Simulation summary

- MoO₂(NH₃)Br₂* dissociation to MoO₂Br₂* + NH₃* on β-Mo₂N(001) (Mo/N termination): harmonic transition-state theory on optB88-vdW//rev-vdW-DF2 (remark: the same calculation in rev-vdW-DF2 missed its lab check on barriers; the program warned about an electronic state; a lower minimum than the products' lies just after the saddle) log10 of the backward rate constant in s⁻¹ (300 °C, per site at unit coverages) 4.9
- H₂ adsorbed on α-quartz SiO₂(0001) with 9.7 × 10¹⁴ geminal silanols per cm², molecularly adsorbed at 0.70 per nm²: r2SCAN+rVV10 shortest nonbonded distance from adsorbate H to surface Si 3.28 Å, largest change in H-H bond length on adsorption 0.003 Å
- the gas-phase dissociative electron attachment e⁻ + GaH(AsH3) → GaH⁻ + AsH3: ωB97M-V//ωB97X-D3(BJ) (remark: not checked against measurements) thermochemical threshold energy at 0 K 0.10 eV
- fully strained GaP epilayer on (001)-oriented silicon, model's 40 Ga atoms bonded to four P in the GaP in a stack: PBEsol on HSE06 geometries (remark: atoms' shifts narrowly missed their lab check; one small model of the interface) mean initial-state Ga 2p binding-energy shift (relative to the mean line inside the GaP) 0.00 eV, lowest initial-state Ga 2p binding-energy shift (relative to the mean line inside the GaP) -0.03 eV, highest initial-state Ga 2p binding-energy shift (relative to the mean line inside the GaP) 0.03 eV
- Si-terminated (111) face of cubic fluorite-type CoSi₂ with an isolated O adatom in each surface cell, surface termination: first layer 0.77 Å above second layer ((Co)), surface unit cell area 147 Å²: r²SCAN mean Co-O bond length between added atoms and the substrate 1.93 Å, mean Si-O bond length between added atoms and the substrate 1.60 Å
- Cl-covered Si(100)-p(2×1) with all dimers doubly occupied (one Cl per dimer Si), surface Si atom (bonded to Cl and 2 Si, and to C of the adsorbate; 1.8 Å below the adsorbate-free surface's top heavy atom) beside reacted CF3COOH (inserted into a surface Si-Si bond), adsorbate coverage of 0.85 per nm²: r2SCAN on r2SCAN+rVV10 geometries (remark: other products may be lower) Bader charge of Si (ground state) 1.23 e, Bader charge of Si (with the core hole, counting its charge) 0.23 e
- gas-phase dissociative ionization e⁻ + SiMe3(OiPr) → SiMe2(OiPr) + CH3⁺ + 2 e⁻: ωB97M-V//ωB97X-D3(BJ) (remark: not checked against measurements) thermochemical threshold energy at 0 K 13.80 eV
- ScAl (Pm-3m), interstitial hydrogen, ground-state configuration, H adjacent to 2 Al and 4 Sc, H₂ gas as the H reservoir: r2SCAN+rVV10 on rescaled r2SCAN geometries (remark: not checked against measurements) solution energy (without zero-point energy) 0.19 eV, solution energy (with zero-point energy from r2SCAN) 0.20 eV